Computed values

crystal; symmetry; system; functional; remark; result
cubic Laves phase NbCr₂; -; at 4.5 GPa; LDA; -; density of states within about 0.2 eV of the Fermi energy 1.182 states/eV per atom
Ba₂NbMoO₆; No. 225; at 10 GPa; OFR2; not the ground state; "density of states within about 0.2 eV of the Fermi energy 0.354 states/eV per atom; spin polarization around the Fermi energy 18.32 %"
CrAg₃; No. 221; -; HSE06; -; "density of states within about 0.2 eV of the Fermi energy 0.231 states/eV per atom; spin polarization around the Fermi energy -32.38 %; largest single-site spin moment (m_max) 4.073 Bohr magnetons"
Y₂Co₂CIn₂; No. 12; at 10 GPa; MGGAC; -; density of states within about 0.2 eV of the Fermi energy 0.567 states/eV per atom
MnRhBi₃; No. 65; -; optB86b-vdW; -; "density of states within about 0.2 eV of the Fermi energy 0.567 states/eV per atom; spin polarization around the Fermi energy -4.79 %; largest single-site spin moment (m_max) 3.945 Bohr magnetons"
La₂NiSnO₆; No. 123; -; LDA; -; "density of states within about 0.2 eV of the Fermi energy 0.149 states/eV per atom; spin polarization around the Fermi energy -0.94 %; largest single-site spin moment (m_max) 0.474 Bohr magnetons"
Zr2AuIn3; R-3m; on the lattice of Zr2AuAl3; GGA-PBEsol; -; density of states within about 0.2 eV of the Fermi energy 0.389 states/eV per atom
Nb₅Mo₄Fe; No. 123; -; GGA-PBEsol; -; "density of states within about 0.2 eV of the Fermi energy 0.686 states/eV per atom; spin polarization around the Fermi energy 8.56 %; largest single-site spin moment (m_max) 1.142 Bohr magnetons"